Simulation summary

low-density amorphous InGaZnO4 (5.24 g/cm³), Zn atom (bonded to 4 O at 1.93 to 1.99 Å), quenched, defect-free, sample ID 1
functional: r2SCAN with semicore states
remark: such values missed their lab check; a learned potential made the glass
zinc-67 quadrupolar coupling C_Q: 11.7 MHz

In-Ga-Zn oxide (amorphous, 5:1:6 metal atomic ratio), Zn atom (bonded to 4 O; 3.44 Å from the defect) at interstitial H (charge -1; as H on metal; nearest metals In at 1.8 Å, Zn at 2.2 Å, Zn at 2.5 Å, Zn at 3.2 Å and In at 3.3 Å)
functional: HSE06 on r2SCAN geometries
remark: such values missed their lab check; a learned potential made the glass; usually not the lowest form at this charge
zinc-67 quadrupolar coupling C_Q: 40.4 MHz